Within r²SCAN+rVV10, a film of Zn(0001) on rutile-structured TiO2(101) is found to have an interface spacing of 2.37 Å.
Within r²SCAN+rVV10, a film of NiAl(110) on BaO-terminated BaZrO3(001) is found to have an interface spacing of 2.72 Å.
Within r²SCAN+rVV10, Pd(111) on NaTaO3(120) (orthorhombic perovskite structure) is found to have an interface spacing of 1.70 Å.
Within r²SCAN+rVV10, a film of La(111) on CaF2(110) is found to have an interface spacing of 2.68 Å.